Computed values

According to DD-PBE0 on HSE06 geometries, O on N's site next to interstitial H in h-BN [P63/mmc] (at the measured lattice, charge +1, spin 1/2, about Cs symmetry, nucleus: B with 3 N at 1.43 to 1.45 Å, 2.97 Å from the atom with the most spin, mean of 2 alike) has a ¹¹B Fermi contact term A<sub>iso</sub> of -3.94 MHz, an axial part b of the boron-11 hyperfine tensor (where A∥ = a + 2b) of -0.88 MHz, a ¹¹B quadrupolar coupling constant C<sub>Q</sub> of 3.69 MHz and a Voronoi atomic spin population ρ of 0.008 electrons.